Computed values

formula; symmetry; functional; remark; ΔE (vs. R3m phase) [meV per atom]
strontium carbonate; C2/m; MS-PBEl; -; 0.45
aluminum monotelluride; P63/mmc; HSE06+D3(BJ); doubtful: it includes the strain energy of another functional's geometry; 145.6
CuAu-ordered GaAlN2; P-4m2; HSE06; doubtful: it includes the strain energy of another functional's geometry; -3.77
germanium telluride; Pnma; optB88-vdW; doubtful: it includes the strain energy of another functional's geometry; 16.78